Simulation summary

N on Se's site in free-standing monolayer 1T-SnSe2 by dielectric-dependent range-separated hybrid r2SCAN (remark: such values missed their lab check) → transition level above valence band (+1/0) 1.09 eV, transition level below conduction band (+1/0) 1.27 eV, transition level relative to the vacuum level (+1/0) -5.96 eV, transition level above valence band (0/-1) 1.45 eV, transition level below conduction band (0/-1) 0.91 eV, transition level relative to the vacuum level (0/-1) -5.59 eV
O-deficient, Dy-doped monoclinic Hf0.5Zr0.5O2 (P21/c), 6.25% of cation sites holding Dy and 1.56% of O sites empty for charge neutrality, zero stress, one Hf15Zr15Dy2O63 special quasirandom structure (SQS) by r2SCAN+rVV10 (remark: not checked against measurements) → Hill bulk modulus 191 GPa, Hill shear modulus 92 GPa
H⁻ + CI3⁺ ion-pair channel of gas-phase CHI3 under electron impact by PBE0-D3(BJ)//ωB97X-D3(BJ) (remark: not checked against measurements) → thermochemical threshold energy at 0 K 10.60 eV
Ti [#194], Bi replacing Ti at the I_2 fault, (0001) plane, by PBEsol on r2SCAN geometries (remark: not checked against measurements) → segregation energy (on the site nearest the fault plane, negative if bound) -0.496 eV
a-Al2O3 with a surface OH coverage of 7.2 per nm², reaction Mo(MeCp)(CO)2(NO) → Mo(MeCp)(CO)(NO)* + CO (Mo(MeCp)(CO)2(NO) = dicarbonyl(methylcyclopentadienyl)(nitrosyl)molybdenum) at a full inhibitor layer of acetylacetone (enol) (bound by Hacac + OH* → C5H7O2* + H2O; 3.6 per nm²), simulation cell cross-section 1.11 nm² by HSE06-D3(BJ)//r2SCAN+rVV10 (remark: not checked against measurements; a surface atom is drawn up, over an unknown barrier; one patch of a glass that a learned potential made; the slab has a lower form) → reaction energy (from the separated reactants to the adsorbed products) 1.29 eV, reaction energy (from the separated reactants to the separated products) 1.45 eV
Li-B co-doped wurtzite ZnO with 16.7% Li and 16.7% B on the cation sites, stress-free, one Zn32Li8B8O48 SQS, homogeneous ferroelectric reversal along the path through the layered-hexagonal nonpolar reference by r2SCAN+rVV10 (remark: this method missed its lab check; real films switch at far lower fields) → intrinsic coercive field from the path's steepest slope (forward) 22.2 MV/cm, intrinsic coercive field from the path's steepest slope (backward) 25.7 MV/cm
clean TiN(100) surface, reaction [C6H5S]* + Ru(EtCp)2 → EtCp* + [C6H5S]Ru(EtCp) (Ru(EtCp)2 = bis(ethylcyclopentadienyl)ruthenium) at a full inhibitor layer of benzenethiol (bound by PhSH → C6H5S* + ½ H2; 2.8 per nm²), simulation cell cross-section 1.78 nm² by optB88-vdW//r2SCAN+rVV10 (remark: not checked against measurements) → reaction energy (from the separated reactants to the separated products) 2.57 eV
Sm-substituted Pbca HfO2 (antipolar orthorhombic), Sm/(all cations) = 6.25%, compensating O vacancy site fraction = 1.56%, zero stress, one Hf30Sm2O63 special quasirandom structure (SQS) by r2SCAN (remark: not checked against measurements) → energy relative to the polar Pca21 phase -11.8 meV per formula unit